Computed values

crystal  functional  valence-band offset (Bi2O2Se minus PtAs2) [eV]  conduction-band offset (Bi2O2Se minus PtAs2) [eV]
I4/mmm Bi2O2Se(103) on Pa-3 PtAs2(110)  r²SCAN+rVV10 with HSE06 band edges  -0.619  -0.386